Simulation summary

Task: estimate the r2SCAN+rVV10 result for the reaction Si-H* + Si(nPr)Cl3 → Si-Si(nPr)Cl2* + HCl (ligand exchange on a hydrogen-ended surface) on H-covered Si(100)-(2×1) at 1 ML (one H per dimer atom) (1.18 nm² cell) (remark: not checked against measurements).
Answer: surface reaction barrier from the adsorbed reactant, E$_{act}$ 1.85 eV, ΔE$_{TS}$ with reactants at infinite separation as reference 1.48 eV, backward barrier from the adsorbed products 1.18 eV and max(E$_j$ − E$_i$) over all states i and later states j of the reaction path, including the desorbed state 1.85 eV

Q: What does HSE06-D3(BJ)//r2SCAN+rVV10 give for the reaction [C2F3O2]* + Ru(EtCp)2 → EtCp* + [C2F3O2]Ru(EtCp) (Ru(EtCp)2 = bis(ethylcyclopentadienyl)ruthenium) at a full inhibitor layer of CF3COOH (bound by CF3COOH + OH* → C2O2F3* + H2O; 3.4 per nm²) on OH-terminated amorphous SiO$_2$ (4.1 OH nm⁻²) (1.45 nm² cell) (remark: not checked against measurements; crowded by its periodic images; from a constrained structure, not a true saddle; one patch of a glass that a learned potential made; the slab has a lower form)?
A: The E$_{TS}$ − E$_{IS}$, with the adsorbed state as initial state (IS) is 3.73 eV.